Formula  Case  Functional  Remark  Outward E_kin of H2O after escape (estimate for 0.8076 eV recoil) [eV]  Outward E_kin of H2O after escape (estimate for 1.346 eV recoil) [eV]
α-quartz SiO2(0001) (9.7 geminal Si–OH per nm²) modified with HF at 1.4 nm⁻²  recoil ejection of H2O from the surface, 0 K, 1.44 nm² cell, kick of H2O as one unit along the outward surface normal, not covalently bound, H outermost  r2SCAN molecular dynamics  not checked against measurements  0.06  0.60